Calculated properties

We ran r2SCAN on Ti2Cu3Ni [Cmmm] and found that its atomic volume is 12.9 Å³ per atom. When Cu4Zn3 [Immm] is calculated with PBEsol (remark: without LO-TO splitting), the ω_max(Γ) is 230 cm^-1. When Pd4NiCoSn2 [Pmmm, orthorhombic] is calculated with LDA (remark: doubtful: it includes the strain energy of another functional's geometry), the formation enthalpy is -0.27 eV/atom. When LiLa2CuO2S2 [P-4m2, tetragonal] is calculated with vdW-DF-C09, the m_h* (harmonic average over directions) is 0.740 mₑ. When KMgBiI6 [P312, trigonal] (at 3 GPa) is calculated with HSE06+BSE, the electron–hole binding energy of the lowest direct excitonic state is 0.424 eV, the spectral position of the lowest-energy bright exciton is 3.082 eV and the BSE refractive index at 589 nm is 2.655. We ran PBEsol on In6GaP7 [R3, rhombohedral] and found that its formation enthalpy is -0.23 eV/atom. We ran r2SCAN on SnGe5 [Cm, monoclinic] and found that its calculated VBM–CBM gap is 0.00 eV. We ran PET-OMat-S (machine-learned potential) on Ba2BiBr [R-3m, rhombohedral] and found that its atomic volume is 44.9 Å³ per atom. When InGa3Se4Te2 [Cm, monoclinic] is calculated with r2SCAN, the atomic volume is 29.0 Å³ per atom. We ran HSE03 on Zr3Ru3Si2Ge [P-62c, hexagonal] and found that its calculated VBM–CBM gap is 0.00 eV. When Pd5AuBi [P4/mmm] is calculated with PET-MAD-S 1.6 (machine-learned potential), the lowest optical-branch frequency at the BZ center (negative for an imaginary mode) is 72.49 cm^-1. We ran PBEsol on Rb2NaCoH6 [P-3m1] and found that its median of the optical transition energies is 5.806 eV. We ran SOGGA on Na2FeH4 [Fmmm, orthorhombic] (spins 120° spiral) and found that its net spin moment is 0.00 μ_B/atom. When Ag3PSe4 [Pmn2_1, orthorhombic] (+3% biaxial strain in the (001) plane) is calculated with HSE06 (remark: doubtful: this method may have relaxed the cell to another structure than the given one), the calculated VBM–CBM gap is 1.34 eV. When Au3Pd [I4/mmm, tetragonal] is calculated with PBEsol+DMFT, the largest long-lived d-shell local moment in the paramagnetic state is 0.018 μB, the maximum instantaneous local moment of a d shell is 0.623 μB and the effective mass enhancement is 1.013. When TiCoAgAl [I-4m2, tetragonal] is calculated with HSE06, the calculated VBM–CBM gap is 0.00 eV.